crystal  case  functional  remark  core-level F 1s binding-energy shift (relative to F bonded to C in gaseous CF2) [eV]
bare AlN(10-10)  F atom (bonded to Al of the surface) of reacted CF2 (split into CF (on Al and N) and F (on Al)), coverage 1.08 per nm²  HSE06 ΔSCF on r2SCAN+rVV10 geometries  not checked against measurements; other products may be lower  -6.46